- Mo2WTaSe8 (Imm2, No. 44), molybdenum-site scandium (Sc_Mo), 1 in every 4 substituted: rev-vdW-DF2 (remark: doubtful: the cells may differ in a second way, such as a distortion that only some of them made, so their differences needn't come from the stated change) mean density of states in a window of roughly ±0.4 eV centred on E_F 0.528 states/eV per atom
- Al2Ga6N5As3 (P1, No. 1), neutral gallium antisite on the aluminum site (Ga_Al) (next to 4 N), cell size N_atoms = 32: SOGGA mean density of states in a window of roughly ±0.4 eV centred on E_F 0.061 states/eV per atom
- Zn2Pd3Ti (P4/mmm, No. 123), neutral palladium vacancy defect (v_Pd) (next to 4 Pd and 8 Zn), cell size N_atoms = 24: DFT (PBEsol) mean density of states in a window of roughly ±0.4 eV centred on E_F 0.558 states/eV per atom, spin polarization ratio near the Fermi energy 1.32 %, net spin magnetization integrated over the cell 1.581 Bohr magnetons, maximum spin magnetic moment on a single atom 0.336 Bohr magnetons
- Mn3Ta2Ge (R-3m, No. 166), tantalum-site molybdenum (Mo_Ta), 1 in every 8 substituted: optB86b-vdW mean density of states in a window of roughly ±0.4 eV centred on E_F 1.004 states/eV per atom, spin polarization ratio near the Fermi energy 44.24 %, net spin magnetization integrated over the cell 13.11 Bohr magnetons, maximum spin magnetic moment on a single atom 1.235 Bohr magnetons
- TaTi2Zr3N6 (C2/m, No. 12), nitrogen-site phosphorus (P_N) (site 2 of 2), 1 in every 18 substituted: SG4 mean density of states in a window of roughly ±0.4 eV centred on E_F 0.403 states/eV per atom
- TaVPt14 (P4/mmm), neutral Pt vacancy (site 1 of 5), 32-atom cell: DFT (PBEsol) mean density of states in a window of roughly ±0.4 eV centred on E_F 1.012 states/eV per atom
- A15 PtNb3 (Pm-3n, No. 223), platinum-site silicon (Si_Pt), 1 in every 8 substituted: HSE12s mean density of states in a window of roughly ±0.4 eV centred on E_F 0.702 states/eV per atom
- Ni2Cu3Rh3 (Amm2, No. 38): rMS-RPBEl mean density of states in a window of roughly ±0.4 eV centred on E_F 1.197 states/eV per atom, spin polarization ratio near the Fermi energy -20.91 %, maximum spin magnetic moment on a single atom 0.651 Bohr magnetons